Simulation summary

At the r²SCAN-D4//ωB97X-D3(BJ) level, the gas-phase dissociative ionization e⁻ + SnMe(OH)3 → Sn(OH)3 + CH3⁺ + 2 e⁻ (remark: not checked against measurements) shows a 0 K thermochemical threshold energy of 12.75 eV. According to PBE0-D3(BJ)//ωB97X-D3(BJ), the gas-phase ion-pair formation e⁻ + Mo(NtBu)2Br → Mo(NtBu)2⁺ + Br⁻ + e⁻ (remark: not checked against measurements) has a 0 K thermochemical threshold energy of 7.05 eV. According to r²SCAN on r²SCAN+rVV10 geometries, a surface Mo atom (bonded to 10 Mo, and to P and Cl of the adsorbate; 0.1 Å above the adsorbate-free surface's top heavy atom) beside reacted PCl3 (split into P (on Mo) and 3 × Cl (on Mo)) on pristine molybdenum (110) substrate (coverage 0.89 per nm²) (remark: other products may be lower) has a ground-state partial charge on Mo from Bader analysis of 0.30 e and a Bader charge of Mo with the core hole (hole charge included) of -0.15 e. According to scalar-relativistic Hartree-Fock, an isolated neutral Pd–La atom pair (lowest electronic state found, classical scattering by the repulsive part of the potential, by centre-of-mass energy) (remark: not checked against measurements) has a momentum-transfer cross section at 100 eV of 5.18 Å², a momentum-transfer cross section at 300 eV of 3.48 Å², a momentum-transfer cross section at 1000 eV of 2.03 Å² and a momentum-transfer cross section at 3000 eV of 1.10 Å². At the RPBE//r²SCAN+rVV10 level, the removal of one surface atom as SiF4(g) on Si0.5Ge0.5(100)-(2×1), one Cl on each dimer atom, with 6.5 Cl nm⁻² subsequently substituted by F (1.23 nm² cell) (remark: not checked against measurements; a rebuilt layer, which a real surface needn't reach; an upper bound; one random arrangement of the alloy) shows a ΔE_rem (minimum over sites found, any ligands supplied by the surface) of 1.47 eV. At the PBE0-D3(BJ) level, the gas-phase reaction MnI → Mn + I shows a d(Mn-I) to the leaving ligand in the reactant of 2.593 Å, a Wiberg-Mayer bond order to the leaving group (total) of 0.60, a relaxed force constant (1/compliance constant) of the scissile bond of 124 N/m, a q_Bader(leaving ligand) in the reactant of -0.62 e and a vertical bond dissociation energy, electronic energy only of 273 kJ mol⁻¹. According to r²SCAN+rVV10, the etch step (*Si)SiH2Cl + H(g) → *Si• + SiH3Cl(g) (H• breaking the last Si-Si back bond) on Si(111) capped by a monolayer of H, one on each topmost Si (1.15 nm² cell) (remark: not checked against measurements) has an initial-state adsorption energy E_ads (negative values indicate binding) of -0.05 eV, an energy of the separated products relative to the separated reactants of -0.96 eV, a reaction energy with products still adsorbed, relative to the separated reactants of -1.20 eV and a product desorption energy of 0.24 eV. At the LDA level, wurtzite ZnO co-doped with Li (8.33% of cation sites) and Ga (8.33% of cation sites) (stress-free, one quasi-random Zn40Li4Ga4O48 cell, single domain) (remark: the same calculation in r2SCAN+rVV10 missed its lab check) shows a d33 of 12.8 pm/V, a d31 of -6.2 pm/V, a d15 of -13.5 pm/V and a d33,f piezo coefficient of a clamped thin film (c-axis direction) of 6.34 pm/V. According to PBE0-D3(BJ)//ωB97X-D3(BJ), the process e⁻ + Ag(O2CH) → Ag⁻ + O2CH (DEA, gas phase) (remark: not checked against measurements) has a 0 K thermochemical threshold energy of 1.75 eV. According to HSE06 on r²SCAN geometries, an O atom (bonded to 3 In; 2.63 Å from the defect) at interstitial H (charge -1; as H on metal; nearest metals Zn at 1.6 Å, In at 2.1 Å, In at 3.1 Å, In at 3.6 Å and Zn at 3.6 Å) in amorphous In-Zn mixed oxide with a molar In-to-Zn ratio of 2:1 (remark: such values missed their lab check; a learned potential made the glass; usually not the lowest form at this charge) has a C_Q (e²qQ/h) of ¹⁷O of 4.39 MHz. According to harmonic transition-state theory on optB88-vdW//rev-vdW-DF2, C2H2(ad) → 2 CH(ad) on RuSi(110) (CsCl type, Ru/Si-terminated) (remark: the same calculation in rev-vdW-DF2 missed its lab check on barriers) has a 200 °C forward rate constant, log10(k/s⁻¹) of 0.9, a 300 °C forward rate constant, log10(k/s⁻¹) of 3.1, a 400 °C forward rate constant, log10(k/s⁻¹) of 4.6, a log10(k_rev/s⁻¹) at 300 °C, per site at unit coverages of 6.3 and a log10 γ at 300 °C, γ = reaction probability per gas-surface collision of -0.1. At the r²SCAN + transition-state theory with a kT/h prefactor level, an O vacancy near the interface of amorphous HfO2 on amorphous InGaZn4O7 (2.9 Å into the amorphous InGaZn4O7 from interface 2, total charge +2, reaction: H in the O vacancy + H on a nearby anion → the vacancy + H2) (remark: one path at one site in one model; the reactants have a lower arrangement; not checked against measurements) shows a log10 of the forward rate constant (s⁻¹) from the ZPE-corrected barrier at 125 °C of 5.7 and a log10 of the forward rate constant (s⁻¹) from the ZPE-corrected barrier at 400 °C of 8.9. According to HSE06 on r²SCAN geometries, an O atom (bonded to 1 In and 2 Ga at 1.86 to 2.10 Å) in non-crystalline In–Ga–Zn oxide with [In]:[Ga]:[Zn] = 1:1:2 (defect-free, quenched sample 6) (remark: such values missed their lab check; a learned potential made the glass) has a C_Q (e²qQ/h) of ¹⁷O of 6.15 MHz. According to ωB97M-V//ωB97X-D3(BJ), the reactant complex of the gas-phase reaction MoO2Br2 + cyclo[NHSiH2NHSiH2] → MoO2(cyclo[NSiH2NHSiH2])Br + HBr (singlet; second reactant: a molecular model of a silazane ring of two Si; surface modeled: silicon nitride) (remark: not checked against measurements; a structure keeps a stray imaginary mode) has a H(298 K) − ΣH(free reactants, 298 K) of -56.0 kJ mol⁻¹. According to transition-state theory on RPBE with r²SCAN+rVV10's prefactor, an isolated Al adatom at an Si-alloyed B-type step edge on Al(111) (Si in alternate edge sites) (remark: the same calculation in r2SCAN+rVV10 missed its lab check on barriers; a lower route may have been missed; the added element's arrangement is assumed; only a scale, as the barrier is under 3 kT) has a per-path rate constant for interlayer hopping down the step at 25 °C of 1.4e+12 s⁻¹, a per-path rate constant for interlayer hopping down the step at 100 °C of 1.6e+12 s⁻¹, a per-path rate constant for interlayer hopping down the step at 250 °C of 1.9e+12 s⁻¹ and a per-path rate constant for interlayer hopping down the step at 400 °C of 2e+12 s⁻¹. According to B2GP-PLYP-D3(BJ)//ωB97X-D3(BJ), gaseous BH(CO) (name: carbonylhydridoboron) (remark: the singlet is spin-contaminated, so the true gap is probably about twice this) has an E(singlet) − E(triplet) of 0.24 eV. According to r²SCAN on r²SCAN+rVV10 geometries, a C atom (bonded to 2 H, C and Si) of gaseous trimethoxy(propyl)silane (Si(nPr)(OMe)3) (isolated molecule) has a ground-state partial charge on C from Bader analysis of -0.72 e and a Bader charge of C with the core hole (hole charge included) of -1.36 e. At the r²SCAN+rVV10 level, antipolar orthorhombic (Pbca) ZrO2 with Ca on 3.12% of the cation sites and compensating vacancies on 1.56% of the O sites (clamped to the polar phase's (111) plane at -2% biaxial strain, in its own lowest orientation, one quasi-random Zr31CaO63 cell) (remark: not checked against measurements) shows a total energy relative to the ferroelectric orthorhombic (Pca2_1) film of -19.3 meV per formula unit. According to r²SCAN + T-matrix, Zn on Si's site in 3C-SiC (space group F-43m) (neutral, 2 unpaired electrons) (remark: not checked against measurements; leaves out scattering by the defect's spin or reorientation; rough, as its spin state depends on the k-points) has a ν_res for phonon scattering of 4.1 THz. According to DD-RSH-CAM, a Ni atom occupying a Sr lattice site (Ni_Sr) in tausonite (TiSrO3) (remark: less sure for a partly filled d or f shell; this method missed its lab check) has a transition level ε(+2/+1) measured from the VBM of 0.62 eV, a transition level ε(+2/+1) measured down from the CBM of 3.65 eV, a transition level ε(+1/0) measured from the VBM of 1.02 eV and a donor ionization energy (+1/0) of 3.25 eV. At the harmonic transition-state theory on RPBE//rev-vdW-DF2 level, transfer of the cyclo-CH2CHCHCHCHCH ligand from the Ir adatom of Ir(cyclo-CH2CHCHCHCHCH)* to the Ir(111) surface shows a 200 °C forward rate constant, log10(k/s⁻¹) of -4.7, a 300 °C forward rate constant, log10(k/s⁻¹) of -2.0, a 400 °C forward rate constant, log10(k/s⁻¹) of -0.1 and a log10(k_rev/s⁻¹) at 300 °C, per site at unit coverages of 7.1. At the r²SCAN level, Lu-doped polar orthorhombic HfO2 (Pca2₁) with Lu on 6.25% of cation sites and charge-compensating vacancies on 1.56% of O sites ((001) film at 0% biaxial strain, one quasi-random Hf30Lu2O63 cell, single domain, axis 1 the long one and 3 along the polarization as counted from fluorite) (remark: not checked against measurements) shows a piezoelectric tensor component e33 of -1.15 C/m2, a piezoelectric tensor component e31 of -1.57 C/m2, a piezoelectric tensor component e32 of -1.33 C/m2, a piezoelectric tensor component e15 of -0.24 C/m2 and a piezoelectric tensor component e24 of 0.60 C/m2. At the r²SCAN level, S substituting for Si at the metastable form of the coincidence interface of Si-terminated NiSi2(111) with O-terminated α-quartz SiO2(0001) (substituting for Si 0.8 Å from the interface plane, one solute atom per 0.88 nm², matched at 7:4 surface cells, rotated by 19.1°, SiO2 strained by 2.4% and 2.4%) (remark: not checked against measurements; an idealized interface, with no sites tried inside the SiO2; the partner has distorted; the clean interface may be only metastable; the two sides sheared, so it depends on the coverage; the solute relaxes over 1 Å off that site) shows a segregation energy relative to a substitutional site in bulk NiSi2 (negative = favorable segregation) of -1.13 eV. According to r²SCAN-D4//ωB97X-D3(BJ), the loss of Cl⁻ from SnCl3(NC4H8) on gas-phase electron attachment to leave neutral SnCl2(NC4H8) (ligand: pyrrolidino) (remark: not checked against measurements) has a 0 K thermochemical threshold energy of -0.59 eV. According to DD-PBE0 on HSE06 geometries, a B atom occupying a Si lattice site complexed with a B atom occupying a Si lattice site (B_Si–B_Si) in alpha-quartz SiO2 (space group P3_221) (charge -1, spin 1/2, about C1 symmetry, nucleus: Si with 4 O at 1.60 to 1.63 Å, 3.81 Å from the atom with the most spin) (remark: the isotropic part lacks core polarization) has a ²⁹Si isotropic hf coupling (A_xx + A_yy + A_zz)/3 of -1.76 MHz and an anisotropic part b of the silicon-29 hyperfine interaction (where A∥ = a + 2b) of -0.50 MHz. At the RPBE on rescaled r²SCAN geometries level, the Al_Cu-N_i pair in Cu (space group Fm-3m) (108-site supercell) (remark: not checked against measurements) shows an E_bind for the most energetically favourable geometry found (positive if bound) of 0.407 eV. According to optB88-vdW//rev-vdW-DF2, MoCl5 (space group P-1) (remark: not checked against measurements; has imaginary modes; open d shells are described poorly without a U) has a Gibbs free energy of formation at 200 °C from solid Mo and Cl2 gas at 1 bar (harmonic approximation) of -0.756 eV/atom, a Gibbs free energy of formation at 300 °C from solid Mo and Cl2 gas at 1 bar (harmonic approximation) of -0.695 eV/atom and a Gibbs free energy of formation at 400 °C from solid Mo and Cl2 gas at 1 bar (harmonic approximation) of -0.634 eV/atom. According to r²SCAN-D4//ωB97X-D3(BJ), the gas-phase dissociative ionization e⁻ + Ru(CNMe) → Ru + CNMe⁺ + 2 e⁻ (CNMe: methyl isocyanide) (remark: not checked against measurements; an atom's spin-orbit lowering may be too small) has a 0 K thermochemical threshold energy of 13.25 eV. At the transition-state theory on r²SCAN+rVV10 (no better than guessing on published processes) level, the initial uptake of bis(ethylcyclopentadienyl)ruthenium after the inhibitor (dimethylamino)trimethylsilane (100 Pa; a full layer wherever it stays) on clean Ru(0001) vs. amorphous Ta2O5 with 4.7 OH/nm² (precursor at 10 Pa) (remark: this method missed its lab check on sticking probabilities; first steps on ideal surfaces, not a film's selectivity; one patch of a glass that a learned potential made; the slab has a lower form; this approach missed its lab check on selectivity; uptake on Ru(0001) is rough) shows a log10[uptake rate on Ru(0001) / uptake rate on Ta2O5] at 150 °C of 70.0. At the DLPNO-CCSD(T)/CBS//B3LYP-D4 plus ωB97M-V/SMD solvation level, the aqueous reaction H2O + SiCl(OSiH3)3 → SiH3(OH) + SiCl(OH)(OSiH3)2 (undissociated molecules at 1 mol/L in pure water, no explicit solvent) (remark: checked against only a few measurements) shows a ΔG_rxn at 25 °C of 10.2 kJ mol⁻¹. At the r²SCAN+rVV10 level, wurtzite AlN with Y on 50% of the cation sites (stress-free, one quasi-random Al24Y24N48 cell, single domain) (remark: this method missed its lab check) shows a d33 of 33.0 pm/V, a d31 of -13.6 pm/V, a d15 of -3.8 pm/V and a d33,f piezo coefficient of a clamped thin film (c-axis direction) of 15.17 pm/V. At the GGA-PBEsol level, a TiO2/GeO2 superlattice (rutile phase, (110) stacking) (1 and 3 cation planes in turn, stress-free, space group Pmm2, the ideal rutile cell's axes a ≤ b) (remark: not checked against measurements; functionals disagree on whether it's polar; the cell is polar, so this may be a frozen ferroelectric's response; undoped rutile TiO2 comes out much too soft) shows an ionic polarisation using formal charges of 2.2 μC cm⁻².